{"formula": "Ba2FeTaO6", "sg": "P4/mmm", "xc": "RPBE", "DOS within ~0.2 eV of EF [states/eV per atom]": 0.227, "spin polarisation of the electronic states near the Fermi level [%]": -59.74, "maximum local spin moment [Bohr magnetons]": 3.563}
{"formula": "bismuth oxyselenide (Bi2O2Se)", "sg": "#139", "case": "+1.5% strain applied along the [001] axis", "xc": "PBE+D3(BJ)", "lowest ω_opt(Γ) (< 0 if imaginary) [1/cm]": 48.75}
{"formula": "Mg2ZnO3", "sg": "#71", "xc": "DFT-PBE", "theoretical E_gap [eV]": 2.70}
{"formula": "TaRuGe", "sg": "P4/nmm", "xc": "DFT-PBE", "DOS within ~0.2 eV of EF [states/eV per atom]": 0.478}
{"formula": "AgReO4", "sg": "I41/a", "case": "+3.6% biaxial strain in the (100) plane, other dimensions held", "xc": "WC", "ΔE vs. the undeformed cell [meV/atom]": 11.59, "⟨σ∥⟩ (tension positive) [GPa]": 3.351}
{"formula": "InAlAsSb", "sg": "#160", "case": "+2.25% shear deformation between [0001] and [11-20]", "xc": "revPBE", "remark": "doubtful", "DOS within ~0.2 eV of EF [states/eV per atom]": 0.026}
{"formula": "HfW2Ge3Si3", "sg": "#107", "xc": "DFT-PBEsol", "V/N [Å3/atom]": 14.8}
{"formula": "zinc-blende TiC", "sg": "F-43m", "xc": "PET-OMat-S (machine-learned potential)", "longitudinal sound velocity vl (polycrystalline) [km s⁻¹]": 7.772, "shear sound speed (polycrystalline) [km s⁻¹]": 3.669, "elastic Debye temperature θD [K]": 519.2, "lab value": "TiC (Fm-3m): longitudinal speed of sound = 10.09 km/s (ceramic, 96% dense, pulse-echo ultrasonic), transverse speed of sound = 6.1 km/s (ceramic, 96% dense, pulse-echo ultrasonic), Debye temperature = 845 K (calorimetric, per gram-atom of alloy, low-temperature heat capacity)"}